First-principles data

formula; space group; system; method; volume [Å³/atom]
ordered Ga0.75Al0.25N; Pm, #6; -2.25% biaxial strain parallel to (001); PET-OMAD-S (machine-learned potential); 10.8
B20 CoSi; P213; -; SevenNet-0 (machine-learned potential); 10.9
Al6AsP2Sb3; Cm, #8; -1.6% strain applied along the [001] axis; PBE; 25.5
NiTa3Si4; Pm, #6; -; PET-OMAD-S (machine-learned potential); 14.3
Ga2InPAs2; P3m1, #156; +2% strain applied along the [11-20] axis; PET-OMat-S (machine-learned potential); 25.0
Sn3SeTe2; P-3m1; -; PBEsol; 29.4
HfZrAs3Se; P4mm; -; LDA; 18.4
cubic GaBiO3; -; -; r²SCAN; 11.5
Ni8GeSi7; Pm; -1.5% biaxial strain in the (100) plane; SevenNet-0 (machine-learned potential); 12.3
ordered InSbSe0.5S0.5Te2; Imm2, #44; -; PBE; 29.7
Ti5V2C2N5; R3m; -; r²SCAN; 9.4
Cu2HfSc; Pm, #6; -; PBE; 17.4